DFT results

β-Si3N4(0001) with 6.0 NH2 and 6.0 NH per nm², reaction N-H* + Ru(EtCp)(dmpd) → N-Ru(EtCp)* + Hdmpd (first ligand exchange; dmpd = 2,4-dimethylpentadienyl), 1.50 nm² cell
functional: r²SCAN+rVV10
bond distance of the new Ru-N bond in the product state: 1.94 Å